Calculated properties

When NaLi2TaSe4 (P-42m) is calculated with r2SCAN+rVV10 shifted to the HSE06 gap, the photon energy at which the direct absorption coefficient reaches 1 μm⁻¹ is 3.60 eV, the calculated absorption onset energy minus bandgap is 0.17 eV, the photon energy at which the direct absorption coefficient reaches 10 μm⁻¹ is 3.85 eV, the absorption coefficient at 589 nm from direct transitions is 0.00 per μm and the photovoltaic efficiency limit of a 0.5 μm film from direct optical transitions is 0.8 %.

When Cs2RbGaBr4 (Imma) is calculated with r2SCAN+rVV10 shifted to the HSE06 gap, the photon energy at which the direct absorption coefficient reaches 1 μm⁻¹ is 4.37 eV, the calculated absorption onset energy minus bandgap is 0.21 eV, the photon energy at which the direct absorption coefficient reaches 10 μm⁻¹ is 4.98 eV, the absorption coefficient at 589 nm from direct transitions is 0.00 per μm and the photovoltaic efficiency limit of a 0.5 μm film from direct optical transitions is 0.0 %.

We ran r2SCAN+rVV10 shifted to the HSE06 gap on C9H4Cl6O4 (P2_1) and found that its photon energy at which the direct absorption coefficient reaches 1 μm⁻¹ is 4.95 eV, its calculated absorption onset energy minus bandgap is 0.01 eV, its photon energy at which the direct absorption coefficient reaches 10 μm⁻¹ is 5.04 eV, its absorption coefficient at 589 nm from direct transitions is 0.00 per μm and its photovoltaic efficiency limit of a 0.5 μm film from direct optical transitions is 0.0 %.

We ran r2SCAN+U shifted to the HSE06 gap on FeTaO4 (Pnc2) and found that its photon energy at which the direct absorption coefficient reaches 1 μm⁻¹ is 3.83 eV, its calculated absorption onset energy minus bandgap is 0.08 eV, its photon energy at which the direct absorption coefficient reaches 10 μm⁻¹ is 4.01 eV, its absorption coefficient at 589 nm from direct transitions is 0.00 per μm and its photovoltaic efficiency limit of a 0.5 μm film from direct optical transitions is 0.2 %.

We ran r2SCAN shifted to the HSE06 gap on AmSiBO5 (P31) and found that its photon energy at which the direct absorption coefficient reaches 1 μm⁻¹ is 3.45 eV, its calculated absorption onset energy minus bandgap is 0.02 eV, its photon energy at which the direct absorption coefficient reaches 10 μm⁻¹ is 3.51 eV, its absorption coefficient at 589 nm from direct transitions is 0.00 per μm and its photovoltaic efficiency limit of a 0.5 μm film from direct optical transitions is 1.4 %.

We ran r2SCAN shifted to the HSE06 gap on BaCu2F8 (I-4) and found that its photon energy at which the direct absorption coefficient reaches 1 μm⁻¹ is 4.05 eV, its calculated absorption onset energy minus bandgap is 0.03 eV, its photon energy at which the direct absorption coefficient reaches 10 μm⁻¹ is 4.21 eV, its absorption coefficient at 589 nm from direct transitions is 0.00 per μm and its photovoltaic efficiency limit of a 0.5 μm film from direct optical transitions is 0.0 %.

When LaTiVO6 (P3) is calculated with r2SCAN shifted to the HSE06 gap, the photon energy at which the direct absorption coefficient reaches 1 μm⁻¹ is 4.20 eV, the calculated absorption onset energy minus bandgap is 0.07 eV, the photon energy at which the direct absorption coefficient reaches 10 μm⁻¹ is 4.27 eV, the absorption coefficient at 589 nm from direct transitions is 0.00 per μm and the photovoltaic efficiency limit of a 0.5 μm film from direct optical transitions is 0.0 %.

When GeCl4 (P21/c) is calculated with r2SCAN+rVV10 shifted to the HSE06 gap, the photon energy at which the direct absorption coefficient reaches 1 μm⁻¹ is 5.77 eV, the calculated absorption onset energy minus bandgap is 0.15 eV, the photon energy at which the direct absorption coefficient reaches 10 μm⁻¹ is 5.89 eV, the absorption coefficient at 589 nm from direct transitions is 0.00 per μm and the photovoltaic efficiency limit of a 0.5 μm film from direct optical transitions is 0.0 %.

When CH3NH3SnCl3 (Pm) is calculated with r2SCAN+rVV10 shifted to the HSE06 gap, the photon energy at which the direct absorption coefficient reaches 1 μm⁻¹ is 2.79 eV, the calculated absorption onset energy minus bandgap is 0.02 eV, the photon energy at which the direct absorption coefficient reaches 10 μm⁻¹ is 3.19 eV, the absorption coefficient at 589 nm from direct transitions is 0.00 per μm and the photovoltaic efficiency limit of a 0.5 μm film from direct optical transitions is 7.1 %.

We ran r2SCAN shifted to the HSE06 gap on KTi(CO3)(PO4) (P2_1) and found that its photon energy at which the direct absorption coefficient reaches 1 μm⁻¹ is 4.70 eV, its calculated absorption onset energy minus bandgap is 0.04 eV, its photon energy at which the direct absorption coefficient reaches 10 μm⁻¹ is 4.91 eV, its absorption coefficient at 589 nm from direct transitions is 0.00 per μm and its photovoltaic efficiency limit of a 0.5 μm film from direct optical transitions is 0.0 %.

When C11H14ClNO (P-1) is calculated with r2SCAN+rVV10 shifted to the HSE06 gap, the photon energy at which the direct absorption coefficient reaches 1 μm⁻¹ is 4.72 eV, the calculated absorption onset energy minus bandgap is 0.17 eV, the photon energy at which the direct absorption coefficient reaches 10 μm⁻¹ is 4.74 eV, the absorption coefficient at 589 nm from direct transitions is 0.00 per μm and the photovoltaic efficiency limit of a 0.5 μm film from direct optical transitions is 0.0 %.

We ran r2SCAN shifted to the HSE06 gap on AgInF6 (R-3) and found that its photon energy at which the direct absorption coefficient reaches 1 μm⁻¹ is 2.88 eV, its calculated absorption onset energy minus bandgap is 0.03 eV, its photon energy at which the direct absorption coefficient reaches 10 μm⁻¹ is 2.99 eV, its absorption coefficient at 589 nm from direct transitions is 0.00 per μm and its photovoltaic efficiency limit of a 0.5 μm film from direct optical transitions is 4.1 %.

When C5H9GdN2O8 (C2221) is calculated with r2SCAN+rVV10 shifted to the HSE06 gap, the photon energy at which the direct absorption coefficient reaches 1 μm⁻¹ is 6.47 eV, the calculated absorption onset energy minus bandgap is 0.08 eV, the photon energy at which the direct absorption coefficient reaches 10 μm⁻¹ is 6.70 eV, the absorption coefficient at 589 nm from direct transitions is 0.00 per μm and the photovoltaic efficiency limit of a 0.5 μm film from direct optical transitions is 0.0 %.

When K3PS4 (Pnma) is calculated with r2SCAN+rVV10 shifted to the HSE06 gap, the photon energy at which the direct absorption coefficient reaches 1 μm⁻¹ is 4.28 eV, the calculated absorption onset energy minus bandgap is 0.20 eV, the photon energy at which the direct absorption coefficient reaches 10 μm⁻¹ is 4.51 eV, the absorption coefficient at 589 nm from direct transitions is 0.00 per μm and the photovoltaic efficiency limit of a 0.5 μm film from direct optical transitions is 0.0 %.

When WO3N2H4 (P3_221) is calculated with r2SCAN+U+rVV10 shifted to the HSE06 gap, the photon energy at which the direct absorption coefficient reaches 1 μm⁻¹ is 4.81 eV, the calculated absorption onset energy minus bandgap is 0.15 eV, the photon energy at which the direct absorption coefficient reaches 10 μm⁻¹ is 4.99 eV, the absorption coefficient at 589 nm from direct transitions is 0.00 per μm and the photovoltaic efficiency limit of a 0.5 μm film from direct optical transitions is 0.0 %.

We ran r2SCAN+U shifted to the HSE06 gap on Co3Sb4O6F6 (R3) and found that its photon energy at which the direct absorption coefficient reaches 1 μm⁻¹ is 4.31 eV, its calculated absorption onset energy minus bandgap is 0.64 eV, its photon energy at which the direct absorption coefficient reaches 10 μm⁻¹ is 4.87 eV, its absorption coefficient at 589 nm from direct transitions is 0.00 per μm and its photovoltaic efficiency limit of a 0.5 μm film from direct optical transitions is 0.1 %.